At the GFN1-xTB (tight binding) level, WMoS4 (R3m) (+2% biaxial strain in the (0001) plane) shows a CBM effective mass of 0.80 m0. At the DFT-PBEsol level, TaNb3N4 (C2) (+2.25% shear strain between [100] and [001]) (remark: doubtful: the k-points may have missed a band edge, or a crossing of bands) shows a CBM effective mass of 0.49 m0. According to r2SCAN+D4, Mg2ZnO3 (P-3m1) (ε_[0001] = +0.8%, uniaxial) has a CBM effective mass of 0.34 m0. According to DFT (r2SCAN), rocksalt AgBr (Fm-3m) ((111) plane strained biaxially by -0.5%) has a CBM effective mass of 0.22 m0. In experiments on unstrained AgBr (Fm-3m), the electron mass is 0.29 m_e. At the SCAN level, Rb2SnAs2 (Ibam) shows a CBM effective mass of 0.18 m0. At the DFT-PBE level, GeSiN2O (P21) ((100) plane strained biaxially by +2.25%) shows a CBM effective mass of 0.41 m0. According to DFT (LDA), Ge2Sc2O5 (P-3m1) has a CBM effective mass of 0.61 m0. At the RPBE level, GaNbC2 (P63mc) shows a CBM effective mass of 0.34 m0. According to DFT (LDA), zuktamrurite (FeP2) ((001) plane strained biaxially by +3%) (remark: doubtful: the gap is so narrow that the bands may be inverted) has a CBM effective mass of 0.95 m0. At the DFT (r2SCAN) level, Pb2HfZrO6 (I4mm) shows a CBM effective mass of 0.33 m0. According to DFT-PBE, K2SnBr3I3 (Fmm2) has a CBM effective mass of 0.27 m0. According to DFT (LDA), ScYAlN3 (I4mm) has a CBM effective mass of 0.20 m0. According to DFT (LDA), Ta2O5 (Pmm2) ((001) plane strained biaxially by +0.8%) has a CBM effective mass of 0.55 m0. According to vdW-DF-C09, Mg2SnGeO6 (R3) (ε_[1-100] = +0.8%, uniaxial) has a CBM effective mass of 0.30 m0. According to DFT-PBEsol, AlZr2NbO8 (I-4) (-3% axial strain along [001] at fixed cross-section) has a CBM effective mass of 1.26 m0. According to RPBE, cristobalite-like BPO4 (ε_[110] = -0.5%, uniaxial) has a CBM effective mass of 0.59 m0. At the DFT (LDA) level, MgGeO2 (Amm2) shows a CBM effective mass of 0.35 m0. According to vdW-DF-C09, Cs2SiCl2F4 (I4/mmm) (+1% biaxial strain in the (110) plane, other dimensions held) has a CBM effective mass of 0.57 m0. At the DFT-PBE level, a 2D sheet of AgInI2 (remark: doubtful: the k-points may have missed a band edge, or a crossing of bands) shows a CBM effective mass of 0.60 m0. At the DFT-PBEsol level, K2NaAsCl6 (Fm-3m) (at 4 GPa) shows a CBM effective mass of 0.49 m0. At the DFT (LDA) level, Zn3SiO5 (P4/nmm) (+1% biaxial strain in the (001) plane, other dimensions held) shows a CBM effective mass of 0.27 m0. At the PBE+D3(BJ) level, CuP2SbSe6 (C2) (remark: doubtful) shows a CBM effective mass of 0.51 m0. At the DFT-PBEsol level, Ga5InP6 (P3m1) shows a CBM effective mass of 0.16 m0. At the r2SCAN+D3(BJ) level, beta-SiBr4 (ε_[001] = -0.75%, uniaxial) shows a CBM effective mass of 0.73 m0.